DFT results

Mg3ZnO4 [Pm-3m] was studied in GGA-PBEsol, where its maximum zone-centre phonon frequency ω$_{max}$ of the modelled cell equals 513.2 1/cm and its alloy formation enthalpy from the Fm$\bar{3}$m parent compounds MgO and ZnO equals -5.611 meV/atom.
Within HSE06+D3(BJ), TiCl$_{2}$ (titanium dichloride) [#225] is found to have a calculated electronic band gap of 3.20 eV.
zinc-blende ZnSe [F-43m] was studied in HSE, where its calculated minimum direct band gap equals 2.495 eV. When it is measured, the band gap is 2.7 eV (bulk).
AlMo3 [P4/mmm] was studied in GGA-PBEsol, where its ρλ along the c-axis equals 6.504 10⁻¹⁶ Ω m², its ν$_{VRH}$ equals 0.345, its longitudinal wave velocity of the polycrystalline aggregate equals 6.165 km s⁻¹, its speed of sound (shear waves, polycrystal) equals 2.996 km s⁻¹ and its Debye temperature Θ$_{D}$ from the average sound velocity equals 405.0 K.
Within r²SCAN, Ni3O [P6322] (remark: doubtful) is found to have a lowest zone-center optical phonon frequency (negative if imaginary) of -83.01 1/cm.
rutile stannic oxide [#136] (at a pressure of 6 GPa) was studied in GGA-PBE, where its CBM effective mass equals 0.20 m0. Experiment gives SnO2 (P42/mnm) at ambient pressure an electron mass of 0.3 m_e (density-of-states).
BaAlGeH [#156] (+2% equibiaxial strain in (0001)) was studied in GGA-PBE, where its CBM effective mass equals 0.25 m0.
wurtzite magnesium selenide was studied in PET-OMAD-S (machine-learned potential), where its shear modulus (VRH average) equals 11.25 GPa, its Hill-averaged Young's modulus equals 31.34 GPa, its stiffness matrix element C11 equals 66.30 GPa, its stiffness matrix element C12 equals 47.54 GPa, its stiffness matrix element C13 equals 35.42 GPa and its stiffness matrix element C33 equals 70.10 GPa.